Simulation summary

formula & symmetry & case & functional & remark & result \\
\hline
Pb2Sn2STe3 & P4mm & - & DFT (LDA) & doubtful & extinction coefficient at 589 nm 4.956 \\
Al$_{7}$N$_{2}$P$_{5}$ & I$\bar{4}$m2 & using the Ga$_{7}$N$_{2}$P$_{5}$ cell parameters & DFT-PBEsol & doubtful & extinction coefficient at 589 nm 0.217 \\
Pb3CdSe4 & I4/mmm & - & TM & doubtful & extinction coefficient at 589 nm 2.546 \\
BaZrV$_{2}$O$_{8}$ & P$\bar{3}$m1 & - & DFT-r2SCAN & doubtful: two programs disagree under PBEsol & extinction coefficient at 589 nm 0.000; extinction coefficient at 193 nm 0.901 \\
Ta$_{5}$Ni & P6$_{3}$/mmc & - & DFT-PBEsol & doubtful & extinction coefficient at 589 nm 3.885; extinction coefficient at 193 nm 2.912 \\
HfTaGe & P4/nmm & - & DFT-r2SCAN & doubtful: two programs disagree under PBEsol & extinction coefficient at 589 nm 2.950 \\
KBaHgSb & F$\bar{4}$3m & - & DFT-r2SCAN & doubtful & extinction coefficient at 589 nm 2.912 \\
SnS2 & P-6m2 & - & r2SCAN+D3(BJ) & doubtful & extinction coefficient at 589 nm 0.585 \\